Calculated properties

Compound, Space group, Case, Theory, Result, measured
tetradymite (Bi2Te2S), -, -, r2SCAN, density 7.03 g/cc; energy above the lowest-energy combination of other phases -10 meV/atom; atomisation energy per atom 2.73 eV/atom, "density 7.3 g/cm³ (tetradymite, natural mineral)"
In2Ir2O7, Fd-3m, -, r²SCAN+rVV10, bulk modulus B0 224 GPa, -
ZnGaPS, "R3m, rhombohedral", -, HSE06+D3, net magnetic moment μ 0.00 μ_B/atom, -
LaAu5Cd, "I-4m2, tetragonal", -, r2SCAN, density 14.33 g/cc; energy above the lowest-energy combination of other phases -6 meV/atom; atomisation energy per atom 3.70 eV/atom; DOS at the Fermi level 0.38 per eV per atom, -
Sr2PO3N, Pnma, (101) surface, r2SCAN, specific surface energy 0.98 J/m^2, -
SnSiSe2(100), "Pmc21, orthorhombic", -, r²SCAN+rVV10, specific surface energy 0.42 J/m^2, -
K2ThO3, "C2/c, monoclinic", -, HSE06, theoretical direct band gap 5.39 eV, -
Li5SbO5, C2/m, -, HSE06, theoretical direct band gap 5.09 eV; theoretical electronic band gap Eg with SOC included 4.73 eV, -